DFT results

TiCl2 (titanium dichloride) (Fmm2, #42), sheet, 1L
functional: HSE06+D3
mean nearest-neighbour distance: 2.439 Å
thickness t measured between outermost atomic centres: 3.153 Å
lattice parameter a: 3.223 Å

Sc2ZnN(110) (Cmcm, #63), 9.3 Å thick film
functional: r2SCAN meta-GGA
mean nearest-neighbour distance: 2.251 Å
z_max − z_min of the slab's atomic positions: 8.047 Å
minimum interatomic distance: 2.055 Å

Cd2Zn3Se5 (R3m), (11-20) surface, 6.1 Å film
functional: HSE06 hybrid DFT
mean nearest-neighbour distance: 2.457 Å
z_max − z_min of the slab's atomic positions: 4.668 Å
minimum interatomic distance: 2.395 Å

Fe4Ir (I4/m), (110) surface, 9.1 Å film
functional: DFT (PBEsol)
mean nearest-neighbour distance: 2.426 Å
z_max − z_min of the slab's atomic positions: 8.194 Å
minimum interatomic distance: 2.380 Å